DFT results

formula  space group  theory  average first-shell bond length around the Se site [angstrom]
C₄H₆N₆Se₃  C2/c  HSE06+D3  1.831
LiSe₈  Cm  r2SCAN meta-GGA  2.220